Simulation summary

We ran r²SCAN+rVV10 on the reaction Si-O + HF → Si-F + H-O of one molecule with one Si-O bond in borosilicate glass with four B to 15 Si (modelled as Si30B8O72) (at one 1.63 Å bond picked as typical, with the attacked Si bonded to 4 O, and the leaving O to 2 Si at an angle of 126° to the bond) (remark: barely checked against measurements; the glass is a bond-switching model; probably about 0.2 eV too low, to judge by coupled cluster on molecules; the highest of 2 saddles) and found that its transition-state energy (relative to the free gas and the empty glass) is 0.94 eV and its activation barrier (from the molecule's lowest state beside the bond) is 1.32 eV. We ran r²SCAN ΔSCF on r²SCAN+rVV10 geometries on an O atom (bonded to C and Si, and to Al of the surface) of intact adsorbed Si(OEt)4 on bare α-Al2O3(0001) (coverage 0.73 per nm²) (remark: its lab check passed, but had no case like this) and found that its core-level O 1s binding energy (from the vacuum level of the adsorbate-free surface, calibrated to one measured line) is 538.95 eV, its core-level O 1s binding-energy shift (relative to the substrate's own line) is 3.61 eV, its initial-state part of the O 1s shift (relative to the substrate's own line) is 3.18 eV and its final-state (screening) part of the O 1s shift (relative to the substrate's own line) is 0.43 eV. We ran LDA on P21/c ZrO<sub>2</sub> co-doped with 3.12% Gd and 3.12% Ga on the cation sublattice, charge-compensated by vacancies on 1.56% of O sites (zero external stress, random alloy modelled by one Zr<sub>30</sub>GdGaO<sub>63</sub> SQS) (remark: not checked against measurements) and found that its mean optical permittivity is 5.22. We ran rev-vdW-DF2//r²SCAN+rVV10 on the reaction [C6H6N]* + MoO2Cl2 → Cl* + [C6H6N]MoO2Cl at a full inhibitor layer of aniline (bound by aniline + OH* → C6H6N* + H2O; 3.9 per nm²), less one molecule per cell, on amorphous Ta<sub>2</sub>O<sub>5</sub> surface bearing 4.7 OH groups per nm² (lateral cell area: 1.27 nm²) (remark: not checked against measurements; in the adsorbed product the ligand only bridges to the surface; one patch of a glass that a learned potential made; the slab has a lower form) and found that its reaction energy (from the separated reactants to the adsorbed products) is -0.35 eV. When the band of the O-H stretch of weakly hydrogen-bonded OH bonded to Si (5 modes per cell) on α-quartz SiO2(10-10) with 7.6 vicinal silanols per nm² (lateral cell size 1.3 nm²) is calculated with r²SCAN+rVV10 (remark: such values missed their lab check in r2SCAN+rVV10; rough for a hydrogen-bonded group), the anharmonic wavenumber (Morse estimate) is 3418 cm-1. When the formation of the SeF⁺/F⁻ ion pair in electron collisions with free SeF<sub>2</sub> molecules is calculated with B2GP-PLYP-D3(BJ)//ωB97X-D3(BJ) (remark: not checked against measurements), the thermochemical threshold energy at 0 K is 9.86 eV. When the reaction AlH3(N(CH3)3)* → AlH3* + N(CH3)3* on Al/Sc-terminated Al3Sc(111) precovered with 10.3 Sc per nm² (simulation cell of 1.16 nm² in the surface plane) is calculated with r²SCAN+rVV10//rev-vdW-DF2 (remark: the same calculation in rev-vdW-DF2 missed its lab check on clean surfaces' barriers; may include the slab's own magnetism; the clean surface's value is doubtful; further bonds break past the saddle), the energy of the transition state less that on the clean surface, both relative to the gas is -1.46 eV. When the aqueous cleavage of the Si-O bond of Si(OH)3-OSi(OH)3 (a cluster model of SiO2) by HF2⁻ with NH4⁺ (3 further explicit waters, etchant at 1 mol/L, its parts already together, associative path) is calculated with ωB97M-V/C-PCM//B3LYP-D4 (remark: this method missed its lab check; the change with temperature is unreliable), the log10 of the Eyring rate per bond in s⁻¹ (80 °C, 1 mol/L of preassociated etchant) is 5.7. We ran rev-vdW-DF2 on Si-terminated TiSi(210) (unit cell with b < c < a) with an adsorbed layer of CH<sub>3</sub>C (simulation cell of 0.97 nm² in the surface plane) (remark: the surface itself rearranges) and found that its work function (10.3 per nm²) is 3.57 eV and its mean Bader charge per adsorbate (10.3 per nm²) is -1.45 e. We ran LAK on r²SCAN geometries on an O atom (bonded to 3 Ga at 1.84 to 2.08 Å) in amorphous indium gallium oxide with an atomic In:Ga ratio of 1:2 (defect-free quenched configuration #2) (remark: such values missed their lab check; a learned potential made the glass) and found that its quadrupole coupling C_Q of ¹⁷O is 5.33 MHz. We ran DD-PBE0 on HSE06 geometries on interstitial W in monoclinic HfO<sub>2</sub> [P2<sub>1</sub>/c] (charge +3, spin 1/2, about C1 symmetry, nucleus: Hf with 7 O at 2.07 to 2.21 Å, 2.85 Å from the atom with the most spin) and found that its net spin on the atom (in its Voronoi cell) is 0.084 electrons. When thiospinel CuRh<sub>2</sub>S<sub>4</sub> (after r2SCAN structural relaxation) is calculated with r²SCAN + spin-orbit coupling + Boltzmann transport with a constant relaxation time (remark: the same calculation in r2SCAN missed its lab check on Hall coefficients for a constant mean free path; the mean Hall coefficient's sign depends on the scattering that is assumed), the ordinary weak-field Hall coefficient at 295 K (negative if electron-like) is -6.23 ×10⁻¹⁰ m³/C.